Calculated properties

Ca3Ag3P2Bi (P-6) | PET-OMat-S (machine-learned potential) | bulk modulus 55 GPa
zinc blende GaSb, on the lattice of GaBi | PBE | bulk modulus 27 GPa [experimental value: unstrained GaSb (zincblende, F-43m): bulk modulus = 57 GPa]
Ga2AlSb3 (C2221) | PET-OMAD-S+D3(BJ) (machine-learned potential) | bulk modulus 54 GPa
Sr2LaTaP4 (C2/m) | MACE-MPA-0 (machine-learned potential) | bulk modulus 65 GPa
CsCdCl3 (Pm-3m), on the lattice of CsCdBr3 | SevenNet-0 (machine-learned potential) | bulk modulus 13 GPa
Ta2CO (P-6m2) | SevenNet-0 (machine-learned potential) | bulk modulus 234 GPa
Ag5CuSn2 (Pmm2) | PET-OMat-S (machine-learned potential) | bulk modulus 74 GPa
4H-SiC, started as P63mc | Vashishta (force field) | bulk modulus 231 GPa [experimental value: bulk modulus = 220 GPa (4H, 300 K, adiabatic, from measured elastic constants)]
LuCdGe (P6_3mc) | PET-MAD-S 1.6 (machine-learned potential) | bulk modulus 76 GPa
AuAgIn3 (C2) | MACE-MPA-0 (machine-learned potential) | bulk modulus 42 GPa
Mg4ZnO5 (R-3m) | PBE | bulk modulus 152 GPa
orthorhombic NiGe (Pnma) | r2SCAN | bulk modulus 149 GPa